DFT results

CaSe (calcium selenide) in P63/mmc
functional: r2SCAN+rVV10
distance to the next valence band: 0.00 eV

Na2Tl3InBr6 in C2/m
functional: r2SCAN+SOC
valence spin splitting: 0.00 meV
valence spin splitting coefficient α: 0.00 eV Å
conduction spin splitting: 0.00 meV
conduction spin splitting coefficient α: 0.00 eV Å

CaCu2GaGe in Imm2
functional: r²SCAN
mean interband ε2 from 800 to 2500 nm: 18

Mg2HfIn in P4/mmm
functional: r²SCAN
resistivity times mean free path along worst axis: 17.5 ×10⁻¹⁶ Ω m²

Ti4Fe5Zn in P4/mmm
functional: r²SCAN
volume: 13.5 Å³ per atom

CsSrNbS4 in P21/m
functional: r2SCAN+rVV10
energy of formation: -1.67 eV per atom

RbPuNbO6 in C2
functional: r²SCAN
effective density of valence states at 300 K: 8.3e+20 per cm³
distance to the next valence band of its spin: 0.31 eV
distance to the valence top of the other spin: 0.72 eV

TlH2I in Pmmn
functional: HSE06
theoretical least direct gap: 3.61 eV
theoretical band gap with spin-orbit coupling: 3.10 eV
theoretical least direct gap with spin-orbit coupling: 3.12 eV

La4RhZn3 in P4/mmm
functional: r²SCAN
electrons per atom (filled shells, Zn 3d): 9.9
band centre from the Fermi level (filled shells, Zn 3d): -7.17 eV

K3Ag2NiBr9 in P21/m
functional: r2SCAN+U+rVV10
states at the Fermi level per eV per atom of its element (Ag 4d): 0.42
states at the Fermi level per eV per atom of its element (Ni 3d): 0.096
states at the Fermi level per eV per atom of its element (Br 4p): 0.26

ScTiCu4ZnGa in P4/mmm
functional: r²SCAN
quadrupole coupling size (Ga): 3.53 MHz
highest NQR line (Ga): 1.76 MHz

Ag7NbS6 in Pc
functional: r²SCAN
distance to the next valence band: 0.00 eV

La6RhZn2 in P-62m
functional: r²SCAN
net moment: 0.04 μB per atom

MgZr5Ru6 in Immm, Mössbauer hyperfine parameters of 99Ru
functional: r²SCAN
mean isomer shift against Ru metal: -0.11 mm/s

Na3Sc3TeS8 in R-3m
functional: r2SCAN shifted to the HSE06 gap
refractive index at long wavelengths: 2.65
electronic permittivity: 7.02
refractive index at 589 nm: 3.03
birefringence at long wavelengths: 0.368
birefringence at 589 nm: 0.664
onset of direct absorption at 1 per μm: 2.60 eV

Na3Sr3GaP4 in P63mc
functional: r2SCAN+rVV10
mean Bader charge (Na): 0.81 e
mean Bader charge (Sr): 1.40 e
mean Bader charge (Ga): 0.66 e
mean Bader charge (P): -1.82 e

Pd2IrO6 in Pnnm
functional: r²SCAN
plasma frequency: 1.36 eV
rms Fermi velocity: 2.06 ×10⁵ m/s
resistivity times mean free path: 59.8 ×10⁻¹⁶ Ω m²
lowest plasma frequency: 1.17 eV
highest plasma frequency: 1.60 eV
resistivity times mean free path along best axis: 45.6 ×10⁻¹⁶ Ω m²

La4PNS2 in P2/m
functional: r²SCAN
shear modulus: 49.0 GPa
Young's modulus: 124 GPa
Poisson ratio: 0.27
density: 5.65 g/cm³
hydrostatic bulk modulus: 88.4 GPa
universal anisotropy index: 0.71

NaAg2SbCl8 in P-1
functional: r2SCAN+rVV10
distance to the next valence band: 0.01 eV

Y2PdGa in P21/m
functional: r²SCAN
mean Bader charge (Y): 1.60 e
mean Bader charge (Pd): -1.84 e
mean Bader charge (Ga): -1.36 e

CaV2O2F8 in C2/m
functional: r2SCAN+rVV10
quadrupole coupling size (V): 2.61 MHz
highest NQR line (V): 0.534 MHz
field gradient Vzz (O): -1.73 ×10²¹ V/m²
field gradient's asymmetry (O): 0.35
quadrupole coupling size (O): 1.07 MHz
highest NQR line (O): 0.315 MHz

C4H10N8O8 in P21/c
functional: r2SCAN+rVV10
nearest neighbours (H–N): 1.02 Å
nearest neighbours (C–H): 1.09 Å
nearest neighbours (O–N): 1.23 Å

Li3FeHP2O8 in P-1
functional: r2SCAN+U
mean Bader basin volume (Li): 3.2 Å³
mean Bader basin volume (Fe): 9.7 Å³
mean Bader basin volume (H): 1.0 Å³
mean Bader basin volume (P): 2.8 Å³
mean Bader basin volume (O): 14.5 Å³

Ag3(AsF6)F6 in P-1
functional: r²SCAN
elastic constant (C11): 30.6 GPa
elastic constant (C12): 26.5 GPa
elastic constant (C13): 3.2 GPa
elastic constant (C22): 51.4 GPa
elastic constant (C23): 8.7 GPa
elastic constant (C33): 65.1 GPa